DFT results

At the GGA-PBEsol level, Cs2NaCoC6N6 (space group No. 225) ((001) in-plane biaxial strain of +3.6%) (remark: doubtful: two programs disagree under PBEsol) shows a CBM effective mass of 6.20 m_e.